First-principles data

We ran PBE+D3(BJ) on AlBP₂ [P3̄m1, No. 164] (pressure: 1 GPa) and found that its change in volume is -1.045 %.

When MnFe₂Al [I4/mmm, No. 139] (pressure: 12 GPa) is calculated with DFT (PBEsol), the change in volume is -4.625 %.

When RhCo₃ [P6̄m2, No. 187] (pressure: 10 GPa) is calculated with DFT (PBEsol), the change in volume is -3.670 %.

When Na3PS4 [P-421c] (at 1.5 GPa) is calculated with DFT (LDA), the change in volume is -4.258 %.

When SnC3Si [R3m] (at 8 GPa) is calculated with DFT (LDA), the change in volume is -3.857 %.

When Pb2HfTiO6 [P4/mmm] (at 1.5 GPa) is calculated with DFT (PBEsol), the change in volume is -0.795 %.

We ran DFT (PBE) on Mg₄As₂O₉ [P3̄, No. 147] (pressure: 2 GPa) and found that its change in volume is -1.342 %.

When TaVS₅ [I4mm, No. 107] (pressure: 3 GPa) is calculated with DFT (PBEsol), the change in volume is -5.360 %.

When YNi₂Si₂ [I4/mmm, No. 139] (pressure: 8 GPa) is calculated with DFT (PBEsol), the change in volume is -4.742 %.

We ran DFT (PBEsol) on wurtzite MgO (pressure: 1.5 GPa) and found that its change in volume is -7.529 %.

We ran DFT (PBEsol) on Ni2InBi [P4mm] (at 12 GPa) and found that its change in volume is -8.786 %.

We ran DFT (PBE) on CdZn₅O₆ [P3m1, No. 156] (pressure: 16 GPa) and found that its change in volume is -10.05 %.

When Ba2ZrTiO6 [P4/mmm] (at 5 GPa) is calculated with DFT (PBE), the change in volume is -3.002 %.

When Al₂Cu [I4/mmm, No. 139] (pressure: 12 GPa) is calculated with DFT (PBEsol), the change in volume is -8.906 %.

When KScNb₂O₆ [P4/mmm, No. 123] (pressure: 15 GPa) is calculated with DFT (PBE), the change in volume is -6.921 %.

We ran DFT (PBEsol) on LaLuO3 [R-3c] (at 16 GPa) and found that its change in volume is -8.994 %.

When ScNiO₃ [P4mm, No. 99] (pressure: 4.5 GPa) is calculated with DFT (PBEsol), the change in volume is -3.147 %.

We ran DFT (r2SCAN) on In2AsSb [P3m1] (at 1.5 GPa) and found that its change in volume is -2.836 %.

We ran DFT (PBEsol) on GaAl₆N₇ [R3m, No. 160] (pressure: 20 GPa) and found that its change in volume is -8.104 %.

We ran PBE+D3(BJ) on ZrSnS₃Se [P3m1, No. 156] (pressure: 3 GPa) and found that its change in volume is -6.732 %.

When InBSb2 [R3m] (at 3 GPa) is calculated with DFT (r2SCAN), the change in volume is -4.858 %.

We ran DFT (LDA) on ordered Ga₀.₅Al₀.₅P [P3m1, No. 156] (pressure: 20 GPa) and found that its change in volume is -14.77 %.

We ran DFT (PBEsol) on KPb2PCl2 [P-6m2] (at 8 GPa) and found that its change in volume is -15.03 %.

We ran DFT (PBEsol) on ordered Zr₀.₇₅Hf₀.₂₅O₂ [R3̄m, No. 166] (pressure: 5 GPa) and found that its change in volume is -1.838 %.